crystal  symmetry  system  method  remark  result
Sc₈Ni₆InSn  P2/m  -  DFT (LDA)  doubtful: it includes the strain energy of another functional's geometry  energy relative to the composition-weighted average of Sc₄Ni₃In and Sc₄Ni₃Sn in their R-3m forms -1.231 meV/atom
RuSn  Pm-3m  Vac_Sn⁰, cell size N_atoms = 32  r²SCAN0  -  computed E_gap (HOMO-LUMO) 0.000 eV
NiAuSn₂  Pmmn  (100) surface, film 7.7 angstroms in thickness  SCAN+rVV10  -  computed energy gap 0.0 eV
Cr₂TaNbC₄  R-3m  (11-20) surface, film 4.6 angstroms in thickness  DFT-PBEsol  -  surface energy per unit area 3.2 J/m2